DFT results

Ra3Y2MoO9 (space group No. 164) by HSE06 → theoretical minimum direct band gap 3.33 eV, theoretical electronic band gap Eg with SOC included 3.19 eV, theoretical minimum direct band gap with spin-orbit coupling 3.24 eV
Sr3LaNb3O12 (space group No. 146) by HSE06 → theoretical minimum direct band gap 4.87 eV, theoretical electronic band gap Eg with SOC included 4.72 eV
CsBr2F (space group No. 123) by HSE06 → theoretical minimum direct band gap 3.16 eV, theoretical electronic band gap Eg with SOC included 2.99 eV
Rb2CuHgF6 (space group No. 139) by r2SCAN → theoretical minimum direct band gap 1.32 eV, theoretical electronic band gap Eg with SOC included 1.06 eV